DFT results

Within r²SCAN, a (100)-oriented surface of tetragonal AlInCu<sub>2</sub>S<sub>4</sub> [I-42m] (film thickness 5.4 Å) is found to have an E<sub>vac</sub> − E<sub>CBM</sub> of 3.76 eV. A (010)-oriented surface of monoclinic Al<sub>2</sub>O<sub>3</sub> [C2/c] (film thickness 11.5 Å) was studied in HSEsol, where its E<sub>vac</sub> − E<sub>CBM</sub> equals 3.03 eV. In the lab, Al2O3 (amorphous) shows an electron affinity of 3 eV. Within HSE06, a sheet of HfZr3S8 is found to have an E<sub>vac</sub> − E<sub>CBM</sub> of 5.07 eV. Within MVS, a (100)-oriented surface of tetragonal BiSrLi [P4/nmm] (film thickness 12.0 Å) is found to have an E<sub>vac</sub> − E<sub>CBM</sub> of 2.45 eV. A free-standing 2D crystal of hexagonal PtS<sub>2</sub> [P6<sub>3</sub>mc] (2L) was studied in r2SCAN+D3(BJ) (remark: doubtful), where its E<sub>vac</sub> − E<sub>CBM</sub> equals 4.79 eV. A (11-20)-oriented surface of hexagonal ScYCSe [P6<sub>3</sub>mc] (film thickness 7.2 Å) was studied in PBEsol, where its E<sub>vac</sub> − E<sub>CBM</sub> equals 2.90 eV. Within SCAN+rVV10, a (10-10)-oriented surface of trigonal CdSr<sub>2</sub>O<sub>3</sub> [P-3m1] (film thickness 15.4 Å) (remark: doubtful: the cells may differ in a second way, such as a distortion that only some of them made, so their differences needn't come from the stated change) is found to have an E<sub>vac</sub> − E<sub>CBM</sub> of 2.03 eV. Within r2SCAN+D3(BJ)-ATM, the (110) surface of Sr2MgBi2 [Cmc21] (9.4 Å film) is found to have an E<sub>vac</sub> − E<sub>CBM</sub> of 2.35 eV. The (110) surface of Lu2Ge2O7 [C2/m] (10.7 Å film) was studied in r²SCAN, where its E<sub>vac</sub> − E<sub>CBM</sub> equals 2.89 eV. Within HSE06, the (11-20) surface of CaZnPH [R-3m] (9.9 Å film) is found to have an E<sub>vac</sub> − E<sub>CBM</sub> of 2.59 eV. Within r2SCAN+rVV10, a free-standing 2D crystal of monoclinic Pt<sub>2</sub>ZrS<sub>2</sub>Se<sub>4</sub> [Cm] (1-layer-thick film) (remark: doubtful) is found to have an E<sub>vac</sub> − E<sub>CBM</sub> of 4.81 eV. A (110)-oriented surface of orthorhombic PtSr<sub>2</sub>H<sub>6</sub> [Cmce] (film thickness 10.2 Å) was studied in HSE06, where its E<sub>vac</sub> − E<sub>CBM</sub> equals 1.60 eV.